- Al₂Cu₂PtRhTi₂ [P-4m2], substitutional silver on the platinum site (Ag_Pt), on 1 of 4 sublattice sites: vdW-DF-C09 mean density of states in a window of roughly ±0.4 eV centred on EF 0.535 states/eV per atom
- famatinite Cu3SbS4 [I-42m], Ge substituting for S, 1 in 16: r2SCAN-L mean density of states in a window of roughly ±0.4 eV centred on EF 0.353 states/eV per atom
- intermetallic TiMo₅Al₂ [R-3m]: hybrid DFT (HSE06) mean density of states in a window of roughly ±0.4 eV centred on EF 0.868 states/eV per atom
- barium magnesium gold silicide (BaMg₂AuSi) [I4mm], substitutional zinc on the gold site (Zn_Au), on 1 of 5 sublattice sites: AM05 mean density of states in a window of roughly ±0.4 eV centred on EF 0.420 states/eV per atom
- intermetallic Cu₉ZnGa₂ [P4/mmm]: HSE12s mean density of states in a window of roughly ±0.4 eV centred on EF 0.207 states/eV per atom
- titanium vanadium molybdenum nitride (TiV₂MoN₄) [P3m1], neutral vanadium-site vacancy (v_V) (site 1 of 2), supercell of 32 atoms: hybrid DFT (HSE06) mean density of states in a window of roughly ±0.4 eV centred on EF 0.349 states/eV per atom
- indium copper manganese sulfide (In₂CuMnS₄) [I-42m], substitutional thallium on the indium site (Tl_In), on 1 of 8 sublattice sites: DFT (PBEsol) mean density of states in a window of roughly ±0.4 eV centred on EF 0.297 states/eV per atom, spin polarisation of the electronic states near the Fermi level -56.71 %, M_tot per cell 18.44 μB, maximum atom-resolved spin moment 3.849 μB
- intermetallic Ta₃Au₂ [I4/mmm], neutral gold-site vacancy (V_Au), supercell of 25 atoms: DFT (PBEsol) mean density of states in a window of roughly ±0.4 eV centred on EF 0.612 states/eV per atom
- intermetallic BaMgAu₂Ga [I-4m2]: r2SCAN+SOC mean density of states in a window of roughly ±0.4 eV centred on EF 0.499 states/eV per atom
- intermetallic Ti₆Ir₅ [Cmmm]: DFT (r2SCAN) mean density of states in a window of roughly ±0.4 eV centred on EF 0.817 states/eV per atom
- intermetallic ScNiAl [P31m], neutral scandium-site vacancy (V_Sc), supercell of 27 atoms: hybrid DFT (HSE06) mean density of states in a window of roughly ±0.4 eV centred on EF 0.505 states/eV per atom
- intermetallic Ca₄MgGa₃ [P4/mmm]: r2SCAN-L mean density of states in a window of roughly ±0.4 eV centred on EF 0.471 states/eV per atom
- intermetallic WAl₁₂ [Im-3], substitutional tin on the aluminum site (Sn_Al), on 1 of 24 sublattice sites: AM05 mean density of states in a window of roughly ±0.4 eV centred on EF 0.315 states/eV per atom
- intermetallic TaAu₅ [P4/mmm], neutral tantalum-site vacancy (V_Ta), supercell of 24 atoms: r2SCAN+SOC mean density of states in a window of roughly ±0.4 eV centred on EF 0.428 states/eV per atom
- intermetallic FeCo₂Ga [Fm-3m], substitutional rhenium on the gallium site (Re_Ga), on 1 of 8 sublattice sites: optPBE-vdW mean density of states in a window of roughly ±0.4 eV centred on EF 0.829 states/eV per atom, spin polarisation of the electronic states near the Fermi level -44.65 %, M_tot per cell 41.63 μB, maximum atom-resolved spin moment 2.754 μB
- zirconium gold germanide (ZrAuGe₂) [C2/m]: hybrid DFT (HSE06) mean density of states in a window of roughly ±0.4 eV centred on EF 0.367 states/eV per atom
- Mg2In9Ga [P4/mmm], neutral In interstitial, 24-atom cell: hybrid DFT (HSE06) (remark: doubtful) mean density of states in a window of roughly ±0.4 eV centred on EF 0.339 states/eV per atom
- intermetallic Ru₄Rh [P-3m1], substitutional gold on the ruthenium site (Au_Ru) (site 4 of 4), 4.17% Au doping: DFT (r2SCAN) mean density of states in a window of roughly ±0.4 eV centred on EF 0.908 states/eV per atom
- NiSiP₂ [P3m1], substitutional antimony on the silicon site (Sb_Si), on 1 of 9 sublattice sites: v2-sregTM mean density of states in a window of roughly ±0.4 eV centred on EF 0.371 states/eV per atom
- nickel zinc silicide (Ni₃ZnSi₂) [P6/mmm]: hybrid DFT (HSE06) mean density of states in a window of roughly ±0.4 eV centred on EF 0.320 states/eV per atom
- platinum telluride (PtTe) [R-3m], substitutional beryllium on the platinum site (Be_Pt), on 1 of 14 sublattice sites: hybrid DFT (HSE06) mean density of states in a window of roughly ±0.4 eV centred on EF 0.378 states/eV per atom
- intermetallic RuPt₂CuAl₂ [P-4m2], neutral native copper interstitial (Cuᵢ), supercell of 24 atoms: vdW-DF2 mean density of states in a window of roughly ±0.4 eV centred on EF 0.656 states/eV per atom
- intermetallic Mn₂CoAl₃ [P4/mmm], neutral cobalt-site vacancy (V_Co), supercell of 24 atoms: vdW-DF2 mean density of states in a window of roughly ±0.4 eV centred on EF 0.575 states/eV per atom, spin polarisation of the electronic states near the Fermi level -22.12 %, M_tot per cell 17.94 μB, maximum atom-resolved spin moment 2.311 μB
- intermetallic ZrNi₄Ga [F-43m]: r2SCAN+SOC mean density of states in a window of roughly ±0.4 eV centred on EF 0.793 states/eV per atom